Simulation summary

crystal	case	method	remark	transition-state energy relative to the adsorbed reactant [eV]
splitting of surface-bound CH$_{3}$CH(CH$_{3}$)OH into surface-bound CH$_{3}$CH(CH$_{3}$)O and one H adatom on Ru(0001) with C6H5C2H5 preadsorbed at an areal density of 1.3 nm⁻²	1.59 nm² cell, PhEt: ethylbenzene	optB88-vdW//rev-vdW-DF2	the same calculation in rev-vdW-DF2 missed its lab check on clean surfaces' barriers	0.63